Simulation summary

RPBE on r²SCAN+rVV10 geometries run on Cs (single atom) / free-standing pristine 1L 1T-TiS2 (remark: not checked against measurements) finished: barrier to pass through the sheet from where it lands = 7.32 eV